Calculated properties

AgBaTeF (space group No. 166)
functional: G0W0 with spin-orbit coupling
theoretical band gap: 2.15 eV

LaKS2 (space group No. 166)
functional: r²SCAN+rVV10
electrons' least distance to the next band, among the states near their edge: 1.15 eV
electron mass in the lightest direction: 0.69 mₑ
electron mass in the heaviest direction: 0.70 mₑ
distance from the electrons' edge to the other spin's: 0.00 eV
electrons' distance to the next band at their edge: 1.29 eV
holes' least distance to the next band, among the states near their edge: 0.00 eV

ZnInGa2As3Te (space group Pc)
functional: HSE06
theoretical least direct gap: 1.17 eV
theoretical band gap with spin-orbit coupling: 1.00 eV

In12Tl2Mg5Si5Sb2As2P20 (space group No. 5)
functional: r²SCAN
volume: 24.9 Å³/atom